r²SCAN predicts that the (011) surface of Zn3(AsO4)2 (space group P21/c) (ending in O (out of AsO) over Zn, O, As (out of AsO) and O) has a surface energy per unit area of 0.52 J/m². r2SCAN+rVV10 gives a random substitutional alloy of CdS0.371Se0.629 (space group F-43m) a formation energy per atom of -0.74 eV per atom. r2SCAN+U gives an orthoferrite TmFeO3(001) slab (2 O termination above O) an outward relaxation of surface O atoms relative to the slab center of -0.20 Å. r2SCAN+rVV10 with HSE06 band edges predicts that a sulfur vacancy in Cu2ZnGeTe3S (space group Cm) (in the growth limit that most favours this defect) has an energy of defect formation with the Fermi level at the gap centre of 1.50 eV. r²SCAN predicts that an InAl2N3(310) slab (space group Cmc21) (InAlN2 termination above Al, from the bulk band edges) has an ionization potential (IP) of 5.99 eV. r²SCAN gives a Sr7GeN6(100) slab (space group Pbcn) (Sr termination above Sr and N) a surface energy per unit area of 0.90 J/m². r²SCAN predicts that an Y3CuGeS7(0001) slab (space group P63) (Ge termination above 3 S and, on the other side, S termination above 3 Y) has an average surface energy of 0.77 J/m² and an average of the principal surface stresses (mean of both faces, tension positive) of 1.2 N/m. HSE predicts that interstitial Li in La2S3 (space group Pnma) has a (0/+) CTL above the VBM of 1.71 eV and a (0/+) CTL below the CBM of 0.02 eV. r²SCAN predicts that the (110) surface of ZnAl2GeN4 (space group I-42m) (ending in N over 2 Al, from the bulk band edges) has an ionization potential (IP) of 6.26 eV. r²SCAN predicts that the (111) surface of Rh2ZnGe (space group Fm-3m) (ending in half a plane of Rh over Ge) has a work function φ of 4.67 eV. r2SCAN+rVV10 with HSE06 band edges predicts that Ga on Ge's site in Ge4TeSe3 (space group R3m) (site 9b at 0.16 0.84 0.33) (remark: further charges may be stable) has a (-/+) CTL above the VBM of 0.02 eV and a (-/+) CTL below the CBM of 0.35 eV. r²SCAN gives a CoCu3Al4(001) slab (space group P4/mmm) (half a layer of Cu termination above Al, Cu, Al and Co) a sphere-integrated magnetic moment of the topmost cobalt atoms of 0.84 μB.